Computed values

Q: What does r2SCAN give for Sc2SiGeO7 [Cm] (remark: doubtful: the cell and its end members may not have kept one structure)?
A: The energy of mixing from Sc2Si2O7 and Sc2Ge2O7 in the C2/m structure is 4.904 meV/atom.